With r2SCAN+rVV10, we obtain for a-TiBiOx (Ti:Bi = 75:25) (remark: a learned potential made the glass) a mass density of 5.441 g/cc, an E-modulus of 98.8 GPa, an average cation coordination of 5.77, an average bond distance of 2.055 Å and a per-atom formation energy of -2.89 eV per atom. With r2SCAN meta-GGA, we obtain for a-Ge–S (18 at.% Ge and 82 at.% S) (remark: a learned potential made the glass) an εs of 5.46. Calculations on a-As–Sb–Te–Se (27 at.% As, 18 at.% Sb, 45.1 at.% Te and 9.9 at.% Se) with HSE06 hybrid DFT (remark: a learned potential made the glass) yield a calculated energy gap excluding band tails of 1.37 eV. With HSE06 hybrid DFT, we obtain for a-MgAlTiOx (Mg:Al:Ti = 59:35:6) (remark: a learned potential made the glass) a calculated electronic band gap taking tail states into account of 4.66 eV. With r2SCAN meta-GGA, we obtain for a-Sn–Ge–Te–Se (15 at.% Sn, 35 at.% Ge, 35 at.% Te and 15 at.% Se) (remark: a learned potential made the glass) an εs of 34.7. With r2SCAN with HSE06's shift, we obtain for a-Si-Y-Ca-O-N (cation ratio Si:Y:Ca = 52:38:10, N/(N+O) = 0.2) (remark: a learned potential made the glass) a calculated Tauc band gap of 4.90 eV and a RI at 633 nm of 1.821. With r2SCAN with HSE06's shift, we obtain for a-Sn–Ge–Sb–S (15 at.% Sn, 20 at.% Ge, 35 at.% Sb and 30 at.% S) (remark: a learned potential made the glass) a RI at 1550 nm of 4.918. Calculations on Ni–W–Ta–B metallic glass (50 at.% Ni, 17 at.% W, 8 at.% Ta and 25 at.% B) with r2SCAN meta-GGA (remark: a learned potential made the glass) yield a mass density of 11.88 g/cc, an average atomic coordination of 11.8, an average bond distance of 2.468 Å and a per-atom formation energy of -0.0915 eV per atom. With r2SCAN meta-GGA, we obtain for a-Mo–Si–B (55 at.% Mo, 5 at.% Si and 40 at.% B) (remark: a learned potential made the glass) a mass density of 8.238 g/cc, an average atomic coordination of 11.1, an average bond distance of 2.548 Å and a per-atom formation energy of -0.110 eV per atom. With r2SCAN meta-GGA, we obtain for amorphous B68Si32 oxide (remark: a learned potential made the glass) an εs of 3.49. With r2SCAN with HSE06's shift, we obtain for a-Hf-Si-Y-O-N (cation ratio Hf:Si:Y = 71:20:9, N/(N+O) = 0.5) (remark: a learned potential made the glass) a calculated Tauc band gap of 3.47 eV and a RI at 633 nm of 2.334. With r2SCAN with HSE06's shift, we obtain for a-Ga–Si–Se (30 at.% Ga, 15 at.% Si and 55 at.% Se) (remark: a learned potential made the glass) a RI at 1550 nm of 2.624. Calculations on a-GaGeSbS (atomic ratio Ga:Ge:Sb:S = 10:20:40:30) with r2SCAN with HSE06's shift (remark: a learned potential made the glass; this method failed a lab check: Tauc gap, between like materials) yield a calculated Tauc band gap of 0.426 eV. Calculations on a-TiTaZrOx (Ti:Ta:Zr = 50:25:25) with r2SCAN meta-GGA (remark: a learned potential made the glass) yield an εs of 23.3. Calculations on Fe–Co–P metallic glass (56 at.% Fe, 20 at.% Co and 24 at.% P) with r2SCAN meta-GGA (remark: a learned potential made the glass) yield a mass density of 7.256 g/cc, an average atomic coordination of 12.0, an average bond distance of 2.535 Å and a per-atom formation energy of -0.157 eV per atom. With r2SCAN with HSE06's shift, we obtain for a-SiAlBGeOx (Si:Al:B:Ge = 39:26:18:17) (remark: a learned potential made the glass) a calculated Tauc band gap of 5.91 eV and a RI at 633 nm of 1.502. With r2SCAN+rVV10, we obtain for a-Ga–Ge–Se (27 at.% Ga, 5 at.% Ge and 68 at.% Se) (remark: a learned potential made the glass) a mass density of 4.560 g/cc, an E-modulus of 25.3 GPa, an average atomic coordination of 2.90, an average bond distance of 2.419 Å and a per-atom formation energy of -0.402 eV per atom. Calculations on a-Si-Al-B-O-N (cation ratio Si:Al:B = 50:38:12, N/(N+O) = 0.14) with r2SCAN with HSE06's shift (remark: a learned potential made the glass) yield a calculated Tauc band gap of 5.81 eV and a RI at 633 nm of 1.623. Calculations on a-ZrTiBaOx (Zr:Ti:Ba = 50:30:20) with r2SCAN with HSE06's shift (remark: a learned potential made the glass) yield a calculated Tauc band gap of 4.58 eV and a RI at 633 nm of 2.105. With r2SCAN with HSE06's shift, we obtain for a-HfLuAlOx (Hf:Lu:Al = 75:16:9) (remark: a learned potential made the glass) a calculated Tauc band gap of 5.55 eV and a RI at 633 nm of 2.056. With r2SCAN meta-GGA, we obtain for Fe–Sc–B metallic glass (64 at.% Fe, 7 at.% Sc and 29 at.% B) (remark: a learned potential made the glass) a mass density of 6.583 g/cc, an average atomic coordination of 11.8, an average bond distance of 2.454 Å and a per-atom formation energy of -0.0542 eV per atom. With r2SCAN+rVV10, we obtain for a-SiAlGeOx (Si:Al:Ge = 64:20:16) (remark: a learned potential made the glass) a mass density of 2.547 g/cc, an E-modulus of 68.9 GPa, an average cation coordination of 4.03, an average bond distance of 1.666 Å and a per-atom formation energy of -2.78 eV per atom. Calculations on CaZrFe metallic glass (atomic ratio Ca:Zr:Fe = 70:20:10) with r2SCAN meta-GGA (remark: a learned potential made the glass) yield a mass density of 2.385 g/cc, an average atomic coordination of 12.2, an average bond distance of 3.660 Å and a per-atom formation energy of 0.175 eV per atom. Calculations on amorphous Ta45Si35La20 oxynitride with 30% N with r2SCAN meta-GGA (remark: a learned potential made the glass) yield a ΔE_form of -2.479 eV per atom.